Hf₃S₄SeTe (Cm), ultrathin sheet, 1 layer
functional: HSE12s
computed lowest direct bandgap: 0.904 eV